Calculated properties

[DFT (PBE)] hexagonal RbC8 (P6/mmm), biaxially strained by +1.5% in the (0001) plane: unit-cell edge length a = 5.047 angstrom, ρ = 2.387 g cm⁻³, average nearest-neighbor distance ⟨d_NN⟩ = 1.651 angstrom, shortest center-to-vertex distance in the Rb coordination polyhedron = 3.213 angstrom, longest Rb–neighbour distance in the first coordination sphere = 3.213 angstrom, ε_zz (z normal to the (0001) plane) = -1.839 %
[DFT (PBEsol)] β-tridymite SiO2 (P63/mmc): unit-cell edge length a = 5.259 angstrom, unit cell dimension c = 8.583 angstrom, ρ = 1.941 g cm⁻³, average nearest-neighbor distance ⟨d_NN⟩ = 1.610 angstrom; vs measured: a = 5.01, c = 8.18 Å (α-tridymite, hexagonal cell), density 2.2 g/cm³ (high tridymite, given as specific gravity)